Computed values

## NH$_3$-assisted hydrolysis of the In–P bond in the InP cluster model In(OH)$_2$(H$_2$O)-PH$_2$ in aqueous solution, reactants plus 3 explicit H2O, etchant conc. 1 M, hydrolysis route
ωB97M-V/SMD//B3LYP-D4 results
remark: this method missed its lab check; the change with temperature is unreliable; the metal has fewer neighbors than in many solids, so may react far more easily than its film; the metal may hold too few waters; ωB97M-V's barriers on metals are below measured ones
log10 of the per-bond transition state theory rate in s⁻¹ at 80 °C in 1 M etchant: -2.1